First-principles data

- TaNbO5 (space group P21/m, monoclinic): PBE V/N 14.2 Å3/atom
- WO3 (tungsten trioxide) (space group P4/nmm, tetragonal): PBE computed direct gap Eg,dir 0.592 eV; vs experiment: WO3 (P21/c): smallest direct gap = 3.5 eV (direct optical gap, photoelectrochemical)